* Sn2PdTl2Cs2Te9 (P4/mbm, no. 127): r²SCAN+rVV10 density 6.40 g/cm³, energy above competing phases 22 meV/atom, cohesive energy 3.01 eV/atom
* BaSbO3 (I4/m, no. 87): r2SCAN density 6.68 g/cm³, energy above competing phases 69 meV/atom, cohesive energy 4.82 eV/atom
* Pt2PdCuO7 (Cmmm, no. 65): r²SCAN+U density 8.30 g/cm³, energy above competing phases 84 meV/atom
* Al2CaC2 (Pnma, no. 62): r2SCAN density 3.11 g/cm³, energy above competing phases 90 meV/atom, cohesive energy 5.16 eV/atom
* simple cubic As: rev-vdW-DF2 density 6.16 g/cm³, states at Fermi level 0.434 per eV per atom; vs measured: As (grey α, R-3m): density = 5.778 g/cm³ (298 K)
* TaTi2HfN4 (P-3m1, no. 164): r2SCAN density 10.30 g/cm³, energy above competing phases 61 meV/atom, cohesive energy 7.08 eV/atom, states at Fermi level 0.25 per eV per atom
* Ir3Rh2AgSb4Te2Se6 (P3, no. 143): r²SCAN+rVV10 density 9.34 g/cm³, energy above competing phases 51 meV/atom, cohesive energy 4.33 eV/atom, states at Fermi level 0.18 per eV per atom
* YCuPO (P4/nmm): r2SCAN density 5.42 g/cm³, energy above competing phases 49 meV/atom, cohesive energy 5.50 eV/atom, states at Fermi level 0.34 per eV per atom
* Ga3Fe2N5 (Cmc21, no. 36): r2SCAN density 5.69 g/cm³, energy above competing phases 65 meV/atom, cohesive energy 4.57 eV/atom
* HgPdTe (Pnma): r2SCAN density 9.58 g/cm³, energy above competing phases 121 meV/atom, cohesive energy 2.44 eV/atom, states at Fermi level 0.31 per eV per atom
* Ni(ClO3)2 (P21): r²SCAN+U density 3.04 g/cm³, energy above competing phases 72 meV/atom
* Mo2Si (Fddd, no. 70): r2SCAN density 8.44 g/cm³, cohesive energy 5.64 eV/atom, states at Fermi level 0.522 per eV per atom
* ThZrSe6 (Pm): r²SCAN+rVV10 density 6.21 g/cm³, energy above competing phases 50 meV/atom, cohesive energy 4.93 eV/atom
* MgAg2SiSe4 (I-4, no. 82): r2SCAN density 4.84 g/cm³, energy above competing phases 16 meV/atom, cohesive energy 3.40 eV/atom
* Nb3GdO6 (P6322, no. 182): r2SCAN density 6.80 g/cm³, energy above competing phases -26 meV/atom, cohesive energy 7.00 eV/atom
* Cs2Bi2V2MoO12 (Cc): r2SCAN density 5.15 g/cm³, energy above competing phases 23 meV/atom, cohesive energy 5.05 eV/atom
* LiTiO(PO4) (Pnma): r2SCAN density 3.23 g/cm³, energy above competing phases -11 meV/atom, cohesive energy 5.82 eV/atom
* Y4C3 (I-43d, no. 220): r2SCAN density 5.32 g/cm³, energy above competing phases 52 meV/atom, cohesive energy 6.01 eV/atom
* SnInPt6 (P4/mmm, no. 123): PBEsol density 18.24 g/cm³, energy above competing phases -3 meV/atom, states at Fermi level 0.54 per eV per atom
* V3ZnMgPb2KO12 (I41/a, no. 88): r²SCAN+U density 5.56 g/cm³, energy above competing phases 7 meV/atom
* InSbS3 (P21/m, no. 11): r²SCAN+rVV10 density 4.15 g/cm³, energy above competing phases 35 meV/atom, cohesive energy 3.46 eV/atom
* cation-ordered rock-salt NbLi3O4: r²SCAN+rVV10 density 4.03 g/cm³, energy above competing phases -39 meV/atom, cohesive energy 5.54 eV/atom
* Cr2F5 (C2/c, no. 15): r²SCAN+U density 3.70 g/cm³, energy above competing phases 10 meV/atom
* BaBO3 (Pnma, no. 62): r2SCAN density 4.11 g/cm³, energy above competing phases 122 meV/atom, cohesive energy 5.91 eV/atom
* UNaF4 (P3, no. 143): r²SCAN+U density 6.76 g/cm³, energy above competing phases 4 meV/atom
* In4NiEu (Cmcm, no. 63): r2SCAN density 8.17 g/cm³, energy above competing phases -8 meV/atom, cohesive energy 3.17 eV/atom, states at Fermi level 0.39 per eV per atom
* TaAl3Ga2SrO11 (P63mc, no. 186): r2SCAN density 5.87 g/cm³, cohesive energy 6.15 eV/atom
* Sc2Zn2O5 (R3m, no. 160): r2SCAN density 4.55 g/cm³, energy above competing phases 106 meV/atom, cohesive energy 5.57 eV/atom
* ordered Sn0.5Ge0.125Si0.375 (P-43m, no. 215): r2SCAN density 4.75 g/cm³, energy above competing phases 120 meV/atom, cohesive energy 3.75 eV/atom
* Ta6BeMg2O11 (P3m1, no. 156): r2SCAN density 9.70 g/cm³, energy above competing phases 69 meV/atom, cohesive energy 6.92 eV/atom
* Ag3Ge (Pmma, no. 51), NSP calculation: r2SCAN density 8.67 g/cm³, cohesive energy 3.02 eV/atom, states at Fermi level 0.282 per eV per atom
* SnBi2S4 (R-3m, no. 166): r²SCAN+rVV10 density 6.09 g/cm³, energy above competing phases 49 meV/atom, cohesive energy 3.40 eV/atom